DFT results

crystal	case	functional	remark	result
amorphous phase of In-Ga-Zn-O with 1:1:4 cation stoichiometry	O atom (bonded to 1 Ga and 3 Zn; 2.87 Å from the defect) at an O vacancy holding one H (charge -1; as H on metal; the missing O was bonded to 1 In and 3 Zn; nearest metals Zn at 1.6 Å, Zn at 1.8 Å, In at 2.0 Å, Zn at 2.1 Å and Zn at 3.5 Å)	HSE06 on r2SCAN geometries	such values missed their lab check; a learned potential made the glass; it may ionize in a larger cell; metals trap two of the electrons, and in HSE06 such forms are almost never as stable as charge +1	NQCC C_Q for ¹⁷O -2.81 MHz
amorphous phase of In-Ga-Zn-O with 10:1:1 cation stoichiometry	O atom (bonded to 4 In; 3.33 Å from the defect) at interstitial H (charge +1; as a hydroxyl; nearest metals In at 2.6 Å, In at 2.7 Å, In at 2.8 Å, Ga at 3.0 Å and In at 3.2 Å)	HSE06 on r2SCAN geometries	such values missed their lab check; a learned potential made the glass; the sign means little, as η is near 1	NQCC C_Q for ¹⁷O -1.95 MHz
amorphous InGaO_x (In/Ga = 1/1)	O atom (bonded to 3 In; 3.37 Å from the defect) at an O vacancy holding two H (charge +2; as one H on metal and a hydroxyl; the missing O was bonded to 2 In and 1 Ga; nearest metals Ga at 1.9 Å, In at 2.3 Å, In at 2.3 Å, Ga at 3.6 Å and In at 3.7 Å)	r2SCAN	such values missed their lab check; a learned potential made the glass	NQCC C_Q for ¹⁷O 5.48 MHz; η_Q 0.38
amorphous phase of InGaZnO4 (270 K/ps quench)	O atom (bonded to 1 In, 1 Ga and 1 Zn; 3.79 Å from the defect) at interstitial H (charge +1; as a hydroxyl; nearest metals Zn at 2.5 Å, In at 2.8 Å, In at 2.8 Å, Ga at 3.0 Å and In at 3.1 Å)	r2SCAN	such values missed their lab check; a learned potential made the glass	NQCC C_Q for ¹⁷O 4.42 MHz; η_Q 0.03